According to MGGAC, a two-dimensional structure of HfS₂ (space group R3̄m, #166) (1 layer) has a reciprocal of the direction-averaged inverse hole effective mass of 0.288 m_e.
At the HSE level, NaLiH2Se2 (space group Pnn2) shows a reciprocal of the direction-averaged inverse hole effective mass of 1.009 m_e and a Γ-point frequency of the computational cell's topmost phonon branch of 2417 cm^-1.